GGA-PBEsol predicts that Bi2HgSe2Cl4 [Pnnm] has a theoretical density of 6.29 g cm⁻³. r2SCAN, for the best-conducting or the mean polarisation gives Mg5Sn3 [P4/nmm] (wavelength: 633, thickness: 10) a lowest plasmon energy for the electric field along the most conductive direction or averaged over directions of 12.39 eV. GGA-PBEsol predicts that Ga2Yb [P6_3/mmc, No. 194] has an electron-phonon resistivity at room temperature along the direction of highest conductivity of 14.27 μΩ cm, a resistivity anisotropy ρ_max/ρ_min of 2.80, a phonon-limited electrical resistivity at 77 K from the Ziman formula of 3.18 μΩ cm, a phonon-limited TCR at room temperature of 0.355 % per K, an electron momentum relaxation time at room temperature (Drude model) of 48.4 fs and a plasma frequency (PBEsol) of 2.36 eV. DD-r2SCANH with spin-orbit coupling predicts that AlLaSr2O5 [Fmmm, No. 69] has an offset of the lowest direct gap above the band gap computed with DD-r²SCANH of 0.08 eV. HSE gives MgHfN2 [R-3m] a calculated band gap of 2.2 eV. r2SCAN+rVV10 predicts that CsInBr2Cl [I4/mmm] has a calculated band gap of 1.0 eV. DD-RSH-CAM with spin-orbit coupling gives Cd4N2Te [R3] a calculated band gap of 1.5 eV. r2SCAN, from the optical spectrum predicts that Al3GaAu2 [Pn-3m, No. 224] has a Drude plasma energy ħω_p of 7.48 eV. GGA-PBEsol gives HgLi2Br4 [I-42m, No. 121] a calculated band gap of 2.4 eV. r2SCAN+rVV10 gives Sr14C38P7 [P-3] an average volume per atom of 15 Å^3/atom. the Bethe-Salpeter equation (on r2SCAN's bands) gives KSr2TaO5 [Immm] a total oscillator strength per unit volume of the lowest-energy bright exciton of 0.35 per nm³, an energy of the lowest singlet exciton relative to the lowest triplet of 69.3 meV, a first bright exciton's oscillator strength in its most strongly absorbed polarisation of 1.1 per nm³, a S1 exciton binding energy (BSE) of 1.195 eV, an energy offset ΔE of the lowest optically bright exciton from the lowest singlet state of 455 meV and an energy of the first non-dark singlet exciton relative to the lowest singlet of 455 meV. GGA-PBEsol gives Th2Ac [I4/mmm, No. 139] a theoretical density of 11.45 g cm⁻³ and a Fermi-level density of states of 1.62 per eV per atom. GGA-PBEsol predicts that Sn3SrBa3Si [Imm2, No. 44] has a formation energy per atom of -0.7 eV/atom. r2SCAN+rVV10 gives CuIrTh [P-6m2, No. 187] a theoretical density of 13.53 g cm⁻³, an energy above the lowest-energy combination of other phases of 189 meV atom⁻¹, a cohesive energy of 6.57 eV/atom and a Fermi-level density of states of 0.55 per eV per atom. GGA-PBEsol gives Zr3CTe [Cmcm, No. 63] an average volume per atom of 18 Å^3/atom. PBEsol, at 300 K with vibrations gives DyNbN2 [P63/mmc] a finite-temperature volume V at room temperature (DFT-PBEsol, vibrations included) of 11.99 Å^3/atom. r2SCAN, Reuss's bound at 300 K predicts that Cu2Si3P5 [Imm2, No. 44] has a r2SCAN Reuss-averaged bulk modulus at room temperature of 100.7 GPa. r2SCAN, of the electrons alone, at long wavelengths predicts that AlLa3S6 [Pnn2, No. 34] has a refraction index of 2.579 and a birefringence magnitude of 0.026. PBEsol, harmonic predicts that SnPbO3 [R3c, No. 161] has a minimum PBEsol ω_opt at Γ (< 0 if imaginary) of 63 cm-1, a highest Γ-point phonon frequency without LO-TO splitting (PBEsol) of 708 cm-1, a minimum phonon wavenumber over wave vectors that double the unit cell (DFT-PBEsol, negative when imaginary) of 54 cm-1, a most negative imaginary-mode wavenumber calculated with the PBEsol functional (0 if none) of 0 cm-1, an ω_max (PBEsol phonons) of 708 cm-1 and a ⟨ωph⟩ from PBEsol of 271 cm-1. phonons alone in r2SCAN, at 300 K gives InNi5P [P4/mmm, No. 123] an electron λ_mfp (300 K, r2SCAN) of 24.6 nm. r2SCAN+rVV10 gives LiYbBi [Pnma] an average volume per atom of 25 Å^3/atom. GGA-PBE predicts that ZnBeSc [Imma, No. 74] has a formation energy per atom of -0.2 eV/atom. r²SCAN gives CeLiB [P-62m, No. 189] an average volume per atom of 16 Å^3/atom. r2SCAN+rVV10 gives Tl2Se2S [Cmc2_1, No. 36] a net spin moment of 0.0 μB per atom. DD-RSH-CAM with spin-orbit coupling gives alpha-quartz GeO2 a calculated DD-RSH-CAM Eg(min. direct) − Eg(fundamental) of 0.03 eV. r2SCAN+rVV10 predicts that AuCs2SbCl6 [Fm-3m, No. 225] has a formation energy per atom of -1.4 eV/atom. r2SCAN+rVV10 predicts that BaPb3F12 [Cm] has a theoretical density of 7.37 g cm⁻³, an energy above the lowest-energy combination of other phases of 9 meV atom⁻¹ and a cohesive energy of 4.06 eV/atom. r²SCAN gives LuGeF7 [P6_3/m, No. 176] (remark: without LO-TO splitting) a maximum zone-center phonon frequency (no LO-TO splitting) of 706 cm-1. HSE gives GaRhTiMg [F-43m, No. 216] a calculated direct gap Eg^dir of 1.84 eV. r²SCAN gives InKCl3F [P6_322, No. 182] a formation energy per atom of -2.0 eV/atom. r2SCAN+rVV10 predicts that TlK2As5S9 [P1, No. 1] has a theoretical density of 3.48 g cm⁻³, an energy above the lowest-energy combination of other phases of 39 meV atom⁻¹ and a cohesive energy of 3.23 eV/atom. r²SCAN gives NaB2AsO6 [R-3] a net spin moment of 0.0 μB per atom.